At the DFT-r2SCAN level, an O atom (bonded to 2 In and 2 Ga; 3.77 Å from the defect) at an O vacancy (charge 0; the missing O was bonded to 1 In and 2 Ga; nearest metals In at 1.5 Å, Ga at 1.9 Å, In at 3.2 Å, Ga at 3.2 Å and Ga at 3.4 Å) in amorphous In-Ga oxide (In:Ga = 2:1) (remark: not checked against measurements; a learned potential made the glass; includes a lasting rearrangement of the glass; with the core hole its sign may differ) shows an initial-state oxygen 1s core-electron binding energy minus its mean value in the film without defects of 0.05 eV and a change in the atom's initial-state O 1s binding energy on introducing the defect of -0.03 eV.
According to r2SCAN+rVV10, the etch step (*Si)2GeCl2 + HCl(g) → (*Si)GeCl3 + *SiH (HCl breaking the Ge-Si back bond; once the site has reacted with 1 HCl) on Si0.5Ge0.5(100)-(2×1), with one Cl on each dimer atom (at the Ge that starts bonded to Cl at 2.17, Cl at 2.19, Si at 2.41 and Si at 2.43 Å, whose 2.43 Å bond breaks, 1.22 nm² cell) (remark: this method missed its lab check on barriers; includes the strain of a crowded layer; one random arrangement of the alloy) has an energy barrier from the adsorbed reactants to the transition state of 1.78 eV, a transition-state energy relative to the separated reactants of 1.57 eV, a reverse activation barrier of 2.00 eV and an overall energy barrier (largest rise from any state to a later one) of 1.78 eV.
According to DD-r2SCAN, C_O-La_Hf in ordered Hf₀.₅Zr₀.₅O₂ [Pc, no. 7] (atomically ordered alloy, global-minimum geometry for each charge state q) (remark: the pair may not be bound; its two charges lie on unlike sites or axes; not checked against measurements) has a (3−/1−) defect level above the top of the valence band of 4.15 eV, a pressure coefficient of the (-1/-3) charge transition level with respect to the valence band edge of 25 meV/GPa and a ∂(E_CBM − ε(-1/-3))/∂P of -11 meV/GPa.
At the LDA on rescaled PBEsol geometries level, the (30-34) surface of Co [P63/mmc] (unreconstructed, terrace ending in a close pair of planes, vicinal to (10-11), lowest-energy edge termination in PBEsol, whose least coordinated atom is Co with 7 neighbours) (remark: not checked against measurements) shows a specific surface energy of 3.2 J/m2. Experiment gives Co (phase not stated) a mean surface energy of 2.282 J/m² (high temperature, printed temperature unit doubtful).
At the rev-vdW-DF2 level, atomic F on the N-terminated ε-TaN(10-11) surface (F coverage 4.8 atoms/nm² (4 per cell), most weakly bound adatom at its most stable site, the rest staying adsorbed) shows a signed vertical distance of F above the clean slab's top atoms of 0.54 Å, a d_min(F–Ta) of 2.09 Å, a distance from the F atom to its nearest F neighbor of 2.54 Å, a distance from F to its nearest F neighbor in the adlayer of 2.54 Å and an AIM atomic charge q_F of -0.71 e.
At the r2SCAN molecular dynamics level, one impact of a neutral 25 eV Ar atom on fluorinated m-HfO₂(1̄11) holding 18.3 F/nm², after 2.3/nm² exchanges of O for 2 F (normal incidence, b(F) = 1.32 Å and b(Hf) = 0.56 Å, with F 1.0 Å above and Hf 0.5 Å below the top, Ts = 0 K) (remark: the total energy wasn't well conserved; one trajectory, not a mean) shows a max. recoil energy (target O atoms) of 0.57 eV, a max. recoil energy (target Hf atoms) of 3.86 eV and a max. recoil energy (target F atoms) of 5.66 eV.
According to rev-vdW-DF2 on r2SCAN+rVV10 geometries, the reaction Ta-N + HBr → Ta-Br + H-N of one molecule with one Ta-N bond in amorphous-phase Ta₃N₅ (one typical reaction site, bond length 2.04 Å, first shell of the attacked Ta: 5 N, of the leaving N: 4 Ta at 97°, 98° and 140° to the bond) (remark: the same calculation in r2SCAN+rVV10 missed its lab check on reaction energies; a learned potential made the glass; other bonds change too; the search is unsure in glasses with a metal; the molecule splits at another bond first; the attacked bond doesn't fully break) has a net reaction energy E_rxn (reference: molecule in vacuum and empty glass matrix, negative values favorable) of 2.43 eV.
At the transition-state theory on RPBE with r2SCAN+rVV10's prefactor level, an isolated Mn adatom on Cu(110) under 3% biaxial compressive strain (remark: not checked against measurements; the prefactor is assumed, and may be tenfold off) shows an exchange rate per path with a surface atom at 25 °C of 4e+10 s⁻¹ and an exchange rate per path with a surface atom at 100 °C of 8.8e+10 s⁻¹.